DFT results

optB88-vdW on rev-vdW-DF2 geometries predicts that an ordered monolayer of the alcohol C8H18O (R-OH → RO* + ½ H2, R = octyl) on bare Ni(111) surface (5.5 molecules per nm², 2 per cell) (remark: not checked against measurements; uncertain by about 0.2 μB) has a Δμ_spin of the ferromagnetic slab (coated − uncoated) of 0.1 μB per molecule. r²SCAN+rVV10 on rev-vdW-DF2 geometries gives an ordered monolayer of the phosphonic acid C6H6F9O3P (R-PO(OH)2 → RPO3H* + ½ H2, R = 1H,1H,2H,2H-perfluorohexyl) on bare Co(0001) surface (3.17 molecules per nm², 1 per cell) (remark: not checked against measurements; uncertain by about 0.2 μB) a Δμ_spin of the ferromagnetic slab (coated − uncoated) of 0.6 μB per molecule.